rVV10 predicts that a two-dimensional structure of HfZrS2Se2 in Cm (2-layer slab) (remark: doubtful) has an electron effective mass of 0.49 mₑ.